Crystal	Space group	System	Method	Near-Fermi-level density of states (DOS, window half-width ≈ 0.2 eV) [states/eV per atom]
Zr3Ir2Cu	Cmmm	-1.5% uniaxial strain along [001]	MGGAC	0.586